DFT results

Calculations on CuInSe2(110) covered by rhombohedral BaTiO3(11-20) with r²SCAN+rVV10 yield a work of separation of 1.05 J/m², a shortest distance across of 2.25 Å and an interface dipole of -1.31 eV. With r²SCAN+rVV10 with HSE06 band edges, we obtain for W(110) deposited on Zr-ended SrZrO3(101) (orthorhombic perovskite structure) an electron barrier of 1.59 eV. With r²SCAN+rVV10, we obtain for tetragonal GeO2(100) covered by RuAl(100), fit 2 (remark: this method failed a lab check: work of separation) a work of separation of 2.97 J/m². Calculations on ZnSb(001) covered by K2S3(110) with r²SCAN+rVV10 yield a work of separation of 0.414 J/m², a shortest distance across of 2.42 Å and an interface dipole of -1.44 eV. Calculations on rhombohedral Al2O3(01-12) with a BaBr2(100) overlayer, fit 2 with r²SCAN+rVV10 with HSE06 band edges yield a valence offset (film less substrate) of 0.529 eV and a conduction offset (film less substrate) of -2.47 eV. Calculations on Fm-3m Rh(110) on Ia-3 Dy2O3(110) with r²SCAN+rVV10 with HSE06 band edges (remark: this method failed a lab check: a barrier's change between two metals on one substrate; 4f levels left out) yield an electron barrier of 2.34 eV and a hole barrier of 3.15 eV. Calculations on ZnO(11-20) covered by Ag(111) with r²SCAN+rVV10 (remark: this method failed a lab check: work of separation) yield a work of separation of 1.10 J/m². With r²SCAN+rVV10, we obtain for a bilayer with CdBr2 on top of GaGeTe a binding energy of 10.6 meV/Å², a spacing of 3.73 Å and an interface dipole of -0.00635 eV. Calculations on HoHg(110) covered by YbHg(110) with r²SCAN+rVV10 yield a work of separation of 2.24 J/m², a shortest distance across of 3.13 Å and a contact potential of -0.430 eV. With HSE06 + spin-orbit coupling, we obtain for the interface of GaAs0.6875Sb0.3125 with AlAs0.9375Sb0.0625 grown on AlAs0.9375Sb0.0625(001) an electron barrier from the first layer into the second of 0.0940 eV, a hole barrier from the first layer into the second of 0.883 eV, a theoretical first layer's gap of 0.879 eV and a theoretical second layer's gap of 1.86 eV. Calculations on Fm-3m CaF2(111) on P63/mmc GaSe(0001) with r²SCAN+rVV10 with HSE06 band edges yield a valence offset (film less substrate) of -4.06 eV and a conduction offset (film less substrate) of 3.64 eV. In experiments on Ni on Ge, the Schottky barrier for electrons is 0.49 eV (n-type). With r²SCAN with HSE06 band edges, we obtain for a film of Ni on Ge(111) an electron barrier of 0.729 eV and a hole barrier of -0.0768 eV.